First-principles data

bare TiN(111), ending in Ti, etch step O3(g) → 3 O (each on 3 Ti) (O3 breaking its O-O bond), 0.93 nm² cell by r²SCAN+rVV10 (remark: not checked against measurements; its electronic state is in doubt; r2SCAN+rVV10's magnetism here may be an artefact) → E(product) − E(separated reactants) -17.87 eV
Ge(100)-2×1 surface saturated with H–Ge–Ge–OH dimers, all oriented the same way within a row, adsorbed product of the step O-H* + Ta(NMe2)5 → O-Ta(NMe2)4* + HNMe2, θ = 0.78 nm⁻² by r²SCAN on r²SCAN+rVV10 geometries (remark: the product may have lower forms) → ΔVL on adsorption with respect to the adsorbate-free substrate -0.50 eV
HfZrO4 [Pc], Y on Zr's site next to interstitial H, net spin 1 μB at charge -1 and 0 μB at charge -2, in a metastable form at charge -1 by HSE (remark: one charge is never the lowest (negative U); the host also self-traps holes; such energies were too low in their lab check) → E$_{em}$^vert (h⁺ capture, initial q = -2) 0.63 eV, vertical absorption energy for exciting a valence band electron to the defect at charge -1 4.96 eV
amorphous mixed oxide of indium, gallium and zinc in the atomic proportions 1:4:1, O atom (bonded to 1 In, 1 Ga and 2 Zn; 3.60 Å from the defect) at an O vacancy with one H 3.1 Å away (charge -1; as H on metal; the missing O was bonded to 3 Ga; the metals nearest to the vacant site are Ga at 1.6 Å, Ga at 2.3 Å, Ga at 2.6 Å, Ga at 3.0 Å and Zn at 3.2 Å) by LAK on r²SCAN geometries (remark: such values missed their lab check; a learned potential made the glass; it may ionize in a larger cell; metals trap two of the electrons, and in HSE06 such forms are almost never as stable as charge +1; includes a lasting rearrangement of the glass) → ¹⁷O NMR quadrupolar coupling parameter C_Q 2.61 MHz
gas-phase protolysis Ti(CH3)2Cp2 + HI → Ti(CH3)2CpI + CpH by ωB97X-D3(BJ) → entropy change of the reaction at 298 K and 1 bar 59.2 J/(mol K), ZPE correction to ΔH$_{rxn}$ 1.7 kJ/mol
RhSi [Pnma], S migration by the interstitial mechanism, on the way S takes a site of Si and pushes that atom out, in the fastest direction, along [010], under 1 bar each of H2S and H2, as if the solution stayed dilute and no compound formed by r²SCAN + harmonic transition-state theory (remark: not checked against measurements) → log10 permeability in atoms/(m·s) at 100 °C -50.4, log10 permeability in atoms/(m·s) at 400 °C -19.2, log10 permeability in atoms/(m·s) at 800 °C -4.5
amorphous mixed oxide of indium, gallium and zinc in the atomic proportions 2:3:1, O atom (bonded to 1 In and 2 Ga; 3.45 Å from the defect) at an O vacancy (charge +2; the missing O was bonded to 1 In and 2 Ga; nearest metals Ga at 2.0 Å, In at 2.0 Å, Ga at 3.0 Å, Ga at 3.1 Å and Ga at 3.5 Å) by LAK on r²SCAN geometries (remark: such values missed their lab check; a learned potential made the glass) → ¹⁷O NMR quadrupolar coupling parameter C_Q 5.01 MHz
4H-SiC, substitutional vanadium impurity at the silicon site next to the carbon vacancy, lowest-energy configuration for each charge state by r²SCAN (remark: the spin is unsure; not checked against measurements) → donor level (+1/0) above E$_{v}$ 1.13 eV, pressure coefficient of ε(+1/0) − E$_{V}$ -5 meV/GPa, shift per unit pressure of the (+1/0) trap depth measured from the conduction band edge, E$_{C}$ − E$_{T}$ 8 meV/GPa